4H-SiC (P63mc): theory against experiment

Bulk modulus. Calculations give 212.9 GPa with PET-OMAD-S (machine-learned potential), 225.9 GPa with EDIP (force field), 228 GPa with r2SCAN, 212 GPa with PET-OMat-S (machine-learned potential), 226.6 GPa with LDA, 212.9 GPa with PBE, 205.9 GPa with PET-MAD-S 1.6 (machine-learned potential), 207.1 GPa with SevenNet-0 (machine-learned potential), 222.3 GPa with PBEsol, 233.2 GPa with HSE06, 230 GPa with r²SCAN+rVV10 and 203.8 GPa with GFN1-xTB (tight binding). Experiment gives 220 GPa (4H, 300 K, adiabatic, from measured elastic constants).

Debye temperature. Calculations give 1144 K with PBEsol, 938.4 K with SevenNet-0 (machine-learned potential), 1115 K with PET-OMAD-S (machine-learned potential), 994.6 K with GFN1-xTB (tight binding), 1164 K with LDA, 1190 K with HSE06, 1041 K with EDIP (force field), 1142 K with PET-OMat-S (machine-learned potential), 1145 K with PBE and 1194 K with r2SCAN. In the lab it is 1300 K (4H, 300 K) and 1297 K (4H).

Poisson's ratio. Calculations give 0.162 with PBE, 0.163 with HSE06, 0.172 with PBEsol, 0.168 with LDA, 0.225 with EDIP (force field), 0.162 with PET-OMat-S (machine-learned potential), 0.175 with PET-OMAD-S (machine-learned potential), 0.155 with r2SCAN, 0.229 with GFN1-xTB (tight binding) and 0.253 with SevenNet-0 (machine-learned potential). Measurements give 0.14 (4H, single crystal, 298 K).

C44. Calculations give 148.3 GPa with PET-OMAD-S (machine-learned potential), 172 GPa with r2SCAN, 147.7 GPa with PET-MAD-S 1.6 (machine-learned potential), 114 GPa with GFN1-xTB (tight binding), 163.6 GPa with LDA, 157 GPa with PBEsol, 156.1 GPa with PET-OMat-S (machine-learned potential) and 172.3 GPa with HSE06. Experiment gives 169 GPa (hexagonal (4H, 6H), single crystal, one value given for both 4H and 6H) and 163 GPa (4H, 300 K).

C13. Calculations give 56.31 GPa with HSE06, 83.28 GPa with GFN1-xTB (tight binding), 53.33 GPa with PET-OMAD-S (machine-learned potential), 54.7 GPa with PET-MAD-S 1.6 (machine-learned potential), 49.28 GPa with PET-OMat-S (machine-learned potential), 49.37 GPa with r2SCAN, 55.42 GPa with LDA and 58.27 GPa with PBEsol. Measurements give 56 GPa (hexagonal (4H, 6H), single crystal, one value given for both 4H and 6H) and 52 GPa (4H, 300 K).

Formation energy. Calculations give -0.276 eV/atom with HSE06, -0.279 eV/atom with SevenNet-0 (machine-learned potential), -0.275 eV/atom with MACE-MPA-0 (machine-learned potential), -0.271 eV/atom with PET-OMAD-S (machine-learned potential), -0.299 eV/atom with r2SCAN, -0.28 eV/atom with LDA, -0.288 eV/atom with rev-vdW-DF2, -0.384 eV/atom with r²SCAN+D3(BJ), -0.344 eV/atom with RPA@r²SCAN, -0.272 eV/atom with PBE, -0.273 eV/atom with PBEsol, -0.328 eV/atom with PBE+D4, -0.259 eV/atom with vdW-DF-C09 and -0.316 eV/atom with r²SCANh. In the lab it is -66.6 kJ/mol, or -0.345 eV/atom (formation enthalpy, 4H).